V_O defect in the interface region of a-HfO2 on a-InGa3Zn2O8 (1.4 Å into the amorphous InGa3Zn2O8 from interface 1, total charge +1, reaction: H in the O vacancy → the vacancy + H on a nearby anion) was studied in HSE (remark: one path at one site in one model; not checked against measurements), where its barrier for the forward reaction equals 0.74 eV, its back-reaction barrier, Eb,rev equals 1.36 eV and its ΔE = E_final − E_initial equals -0.62 eV.
The (V_O–V_O) defect complex in alpha-quartz SiO2 [No. 154] (charge +1, spin 1/2, about C1 symmetry, nucleus: O with 2 Si at 1.61 to 1.64 Å, 3.35 Å from the atom with the most spin) was studied in HSE (remark: this charge is never the stable one), where its ¹⁷O A_iso equals -23.8 MHz, its b(¹⁷O) in A∥ = a + 2b equals -4.48 MHz, its ¹⁷O quadrupole coupling constant equals -5.10 MHz, its asymmetry parameter η equals 0.32, its ∫(ρ↑ − ρ↓) dV over the atom's Voronoi cell equals 0.028 electrons and its atomic s spin population ρs (PAW sphere) equals 0.003 electrons.
an interstitial C defect in the near-interface region of a SiO2/4H-SiC(1-100) stack (0.2 Å into the 4H-SiC from interface 1, bonded to 1 C + 1 O at charge +2, bonded to 1 C + 1 O + 1 Si at charge -4, Fermi level at the VBM of 4H-SiC, against graphite) was studied in r²SCAN (remark: one site in one model; includes a wider rearrangement of the stack; its depth differs with its charge; not checked against measurements), where its defect formation energy in charge state +2 equals 0.50 eV, its defect formation energy in charge state -1 equals 3.21 eV and its defect formation energy in charge state -2 equals 6.21 eV.
an isolated pair of neutral Mg and Sr atoms (lowest electronic state found, relative to the separate atoms) was studied in scalar-relativistic CCSD(T) (remark: not checked against measurements), where its pair interaction energy at an interatomic distance of 0.6 Å equals 550.5 eV, its pair interaction energy at an interatomic distance of 0.7 Å equals 326.2 eV, its pair interaction energy at an interatomic distance of 0.8 Å equals 207.1 eV, its pair interaction energy at an interatomic distance of 0.9 Å equals 140.1 eV, its pair interaction energy at an interatomic distance of 1 Å equals 98.98 eV and its pair interaction energy at an interatomic distance of 1.1 Å equals 71.16 eV.
Within RPBE ΔSCF on r2SCAN+rVV10 geometries, a C atom (in C14H17Ru; bonded to 2 H and C, and to Ir of the surface) of the adsorbed product of the step Ru(EtCp)2 → C14H17Ru* + H* (Ru(EtCp)2 dissociates at a C-H bond of an ethyl's CH3) on Ir(111), with a quarter layer of O in fcc hollows (2×2) (coverage 0.98 per nm²) (remark: its lab check passed, but had no case like this; the product may have lower forms) is found to have a BE(C 1s) relative to the Fermi edge with single-line experimental calibration of 282.85 eV.
Within RPBE on r2SCAN geometries, Pb replacing Rh at the coherent twin interface with (111) twin plane in Rh [No. 225] (remark: not checked against measurements) is found to have a ΔE_seg (site adjacent to the fault plane, nearest position, negative = segregation favored) of -0.034 eV and a segregation energy at the lowest-energy site near the fault (negative = bound) of -0.033 eV.
gaseous Ta(NMe2)⁺ (cation of: (dimethylamido)tantalum) was studied in ωB97M-V//ωB97X-D3(BJ) (remark: a ground state's spin is unsure), where its ground-state multiplicity equals 4.
Within DLPNO-CCSD(T)/CBS//B3LYP-D4 plus ωB97M-V/SMD solvation, the reaction H2O + InCl2(PH2)(H2O) → PH3 + InCl2(OH)(H2O) in aqueous solution (in pure water, 1 M undissociated molecules, continuum solvation only) (remark: checked against only a few measurements) is found to have a ΔG at 25 °C of 29.8 kJ mol⁻¹.